Simulation summary

Within r²SCAN, cubic RhSi (P2₁3) (B20 structure, relaxed shear on (001) along [010]) is found to have an elastic strain energy per atom at a shear strain of 15.7% of 87.6 meV atom⁻¹, an elastic strain energy per atom at a shear strain of 17.5% of 104.3 meV atom⁻¹ and an elastic strain energy per atom at a shear strain of 21% of 129.3 meV atom⁻¹. Within r²SCAN, hexagonal BeO (P6₃mc) (B4 structure, tensile axis ∥ [21̄1̄0], uniaxial stress state) (remark: past the first instability in r2SCAN) is found to have a strain energy at 22.5% tensile strain of 267.0 meV atom⁻¹, a strain energy at 25% tensile strain of 310.8 meV atom⁻¹, a strain energy at 27.5% tensile strain of 354.3 meV atom⁻¹, a strain energy at 30% tensile strain of 396.9 meV atom⁻¹ and a strain energy at 32.5% tensile strain of 438.0 meV atom⁻¹. orthorhombic NiGe (Pnma) (isostructural with MnP, axes chosen so that b < a < c, pulled parallel to [100], only the axial stress nonzero) was studied in r²SCAN, where its strain energy at 1% tensile strain equals 0.6 meV atom⁻¹, its strain energy at 2.5% tensile strain equals 3.2 meV atom⁻¹, its strain energy at 5% tensile strain equals 10.4 meV atom⁻¹, its strain energy at 7.5% tensile strain equals 21.8 meV atom⁻¹, its strain energy at 10% tensile strain equals 36.1 meV atom⁻¹ and its strain energy at 12.5% tensile strain equals 52.9 meV atom⁻¹. Within r²SCAN, an ordered alloy with copper at a site fraction x = 1/16 on the tungsten sublattice of W (Im3̄m) (W₁₅Cu cell in Pm-3m, no net charge, uniaxial-stress tension in [100], other stress components zero) is found to have a strain energy at 1% tensile strain of 1.8 meV atom⁻¹, a strain energy at 2.5% tensile strain of 11.3 meV atom⁻¹, a strain energy at 5% tensile strain of 41.9 meV atom⁻¹, a strain energy at 7.5% tensile strain of 87.0 meV atom⁻¹, a strain energy at 10% tensile strain of 141.0 meV atom⁻¹ and a strain energy at 12.5% tensile strain of 198.0 meV atom⁻¹.